Calculated properties

When CdHg2SnTe4 (I-4) is calculated with GGA-PBEsol (remark: without LO-TO splitting), the highest phonon wavenumber at q = 0 (without LO–TO splitting) is 136 cm^-1.